Computed values

[DFT-r2SCAN] ordered In₀.₄Ga₀.₆P₀.₄As₀.₆ [Imm2], biaxially strained by +2% in the (001) plane: average volume per atom = 24.4 Å^3/atom
[PET-OMAD-S (machine-learned potential)] Ga3AsSb2 [P-4m2]: average volume per atom = 26.5 Å^3/atom
[TASK] LuFCl₂ [C2/c] (remark: doubtful): m_h* (harmonic average over directions) = 1.399 m₀
[PET-OMat-S (machine-learned potential)] Ga₂Al₄N₅P [P3m1], biaxially strained by +1.5% in the (112̄0) plane: energy difference ΔE with respect to the unstrained lattice = 5.386 meV per atom, mean in-plane stress σ_∥ (positive = tensile) = 4.611 GPa
[LAK] CuNb₂Sb₃ [P4̄m2]: enthalpy of formation = -0.14 eV/atom
[MS2] BaPdGe3 [I4mm]: computed band gap E_g = 0.00 eV
[MACE-MPA-0 (machine-learned potential)] RbSiH₂ [C2]: enthalpy of formation = -0.14 eV/atom
[DFT-HSE06] Ca4Pt [Pm-3m]: average volume per atom = 37.0 Å^3/atom